Calculated properties

We ran r2SCAN on monoclinic ScMgHfZr3 in P21/m and found that its average volume of scandium atoms by Bader partitioning is 16.8 Å3, its average volume of magnesium atoms by Bader partitioning is 10.5 Å3, its average volume of hafnium atoms by Bader partitioning is 33.9 Å3 and its average volume of zirconium atoms by Bader partitioning is 26.7 Å3.